First-principles data

| formula | space group | case | functional | remark | result |
|---|---|---|---|---|---|
| bixbyite In₂O₃ | - | Mg-on-In substitution, charge 0, spin 1/2, on the In site with 6 O at a mean 2.19 Å, about C2 symmetry, nucleus: In with 5 O at 2.12 to 2.21 Å, 2.51 Å from the atom with the most spin, mean of 2 alike | HSE | a lower, rearranged state exists | CQ(¹¹⁵In) -116 MHz; η_EFG 0.80; atomic spin population (Voronoi partitioning) -0.001 electrons; atomic s spin population ρs (PAW sphere) -0.005 electrons; Np↑ − Np↓ in the atom's PAW sphere -0.003 electrons; d contribution to the site's PAW-sphere spin magnetisation 0.005 electrons |
| InGaZnO₄ | P2/m | vacancy–Sn complex (v_In–Sn_In), Ga and Zn ordered in rows, charge -1, spin 1/2, on the In site with 6 O at a mean 2.19 Å and the In site with 6 O at a mean 2.19 Å, about C1 symmetry, nucleus: In with 6 O at 2.09 to 2.27 Å, 2.23 Å from the atom with the most spin | HSE | - | CQ(¹¹⁵In) 158 MHz; η_EFG 0.58; atomic spin population (Voronoi partitioning) -0.005 electrons; atomic s spin population ρs (PAW sphere) -0.003 electrons; Np↑ − Np↓ in the atom's PAW sphere -0.005 electrons |